DFT results

Task: estimate the HSE06+D3 result for Kr (Fm-3m) (at 8 GPa).
Answer: mean atomic volume 29.0 Å3/atom